According to HSE06 ΔSCF on r2SCAN+rVV10 geometries, a surface O atom (bonded to Si, and to Si of the adsorbate; 0.3 Å below the adsorbate-free surface's top heavy atom; one of 2 alike) beside the adsorbed product of the step O-H* + O-Si(nPr)(OMe)2* → (O)2Si(nPr)(OMe)* + MeOH (earlier: Si(nPr)(OMe)3 binds at O-H and loses OMe as MeOH) on non-crystalline SiO₂ carrying 4.1 OH per nm² of surface (adsorption density 0.69 nm⁻²) (remark: its lab check passed, but had no case like this; one small patch, and a learned potential made the glass; the surface is metastable, as it has a lower form; the product may have lower forms) has a core-level O 1s binding energy (from the vacuum level of the adsorbate-free surface, calibrated to one measured line) of 538.16 eV and a core-level O 1s binding-energy shift (relative to the substrate's own line) of -0.01 eV.